Calculations on an In atom (neighbours O at 2.16, 2.17, 2.23, 2.25 and 2.34 Å; H at 1.84 Å; nearest metal Ga at 3.19 Å; 1.84 Å from the defect) at interstitial H (charge -1; as H on metal; nearest metals In at 1.8 Å, In at 1.9 Å, Ga at 2.7 Å, Ga at 3.2 Å and In at 3.4 Å) in amorphous In-Ga-Zn-O (In:Ga:Zn = 2:2:1) with LAK ΔSCF on r2SCAN geometries (remark: not checked against measurements; a learned potential made the glass; usually not the lowest form at this charge; without the cell's charged background, about 0.2 eV higher per unit of positive charge) yield a core-level In 3d binding-energy shift (relative to its element's mean in the defect-free film) of -0.36 eV.
Calculations on vacant O site near the boundary between non-crystalline HfO₂ and non-crystalline InGaZn₄O₇ (1.0 Å into the amorphous HfO2 from interface 1, at a site bonded to 2 Hf + 1 Zn) with TASK (remark: one site in one model; a metastable level in HSE06; a charge may be bound only by the small cell; the same calculation in HSE06 missed its lab check) yield a transition level above valence band of amorphous InGaZn4O7 (+1/0) of 2.02 eV.
Calculations on S_Te at the (111) intrinsic stacking fault in ZnTe (No. 216) (charge 0) with r²SCAN yield a Bader charge of S (on the site nearest the fault plane) of -0.96 e, a distance from S to its nearest atom (on the site nearest the fault plane) of 2.414 Å, a Bader charge of S (far from the fault) of -0.96 e, a distance from S to its nearest atom (far from the fault) of 2.409 Å and a relaxation volume (far from the fault) of -20.4 Å³.
With transition-state theory on RPBE with r2SCAN+rVV10's prefactor, we obtain for a single adsorbed Mo atom on Mo(110) surface-alloyed with Pb to 25% of the top layer (remark: not checked against measurements; the adatom is metastable, as it's lower once it enters or rearranges the surface; the added element's arrangement is assumed) a rate per path of hopping in the easiest direction (25 °C) of 1.2e-11 s⁻¹, a rate per path of hopping in the easiest direction (100 °C) of 7e-07 s⁻¹, a rate per path of hopping in the easiest direction (250 °C) of 0.18 s⁻¹ and a rate per path of hopping in the easiest direction (400 °C) of 190 s⁻¹.